* interstitial Cl in amorphous InGaZnO4 (cooled at 3 K/ps), Fermi level at the conduction band minimum, against ½Cl2: hybrid DFT (HSE06) (remark: a learned potential made the glass; not checked against measurements) site-to-site standard deviation of the formation energy in charge state -1 0.34 eV
* one H atom captured in an O vacancy in a-InGaZnO_x (In:Ga:Zn = 1:1:4), Fermi level at the conduction band minimum, against ½O2 and ½H2: HSE06 (relaxed in HSE06) (remark: a learned potential made the glass; not checked against measurements) site-to-site standard deviation of the formation energy in charge state +1 0.34 eV
* oxygen vacancy (V_O) in amorphous indium zinc oxide with In:Zn = 5:1, Fermi level at the conduction band minimum, against ½O2: HSE06 (relaxed in HSE06) (remark: a learned potential made the glass; not checked against measurements) site-to-site standard deviation of the formation energy in charge state +2 0.67 eV
* an O vacancy holding one H in amorphous In-Ga-Zn oxide (In:Ga:Zn = 5:1:6), Fermi level at the conduction band minimum, against ½O2 and ½H2: HISS (remark: a learned potential made the glass; not checked against measurements) site-to-site standard deviation of the formation energy in charge state +1 0.33 eV